Calculated properties

## LaPdCuGa2 (P4/nmm, No. 129)
r²SCAN results
net magnetization: 0.00 μB per atom

## TbH2Br (R-3m, No. 166)
r2SCAN+rVV10 results
remark: 4f moments left out
net magnetization: 0.00 μB per atom